(101) surface of α-cristobalite SiO$_2$ with a single-silanol density of 4.9 nm⁻², C atom (in a molecule with no bond to the surface; bonded to O and 2 C) of intact adsorbed acetone, adsorption density 0.61 nm⁻²
functional: r2SCAN on r2SCAN+rVV10 geometries
remark: less sure, as electrons probably drifted into a level that the hole pulls down
Bader charge on C in the core-hole state, including the charge of the hole: -0.08 e
Bader electrons gained by the adsorbate upon core-hole creation (overestimates the charge transfer): 0.15

clean Ru(0001), C atom (bonded to O and Co, and to 3 Ru of the surface; one of 2 alike) of intact adsorbed CoCp(CO)2, adsorption density 0.99 nm⁻²
functional: r2SCAN on r2SCAN+rVV10 geometries
remark: at best metastable, as a reacted form is lower
ground-state Bader charge of C: 0.41 e
Bader charge on C in the core-hole state, including the charge of the hole: -0.29 e
Bader electrons gained by the adsorbate upon core-hole creation (overestimates the charge transfer): 1.10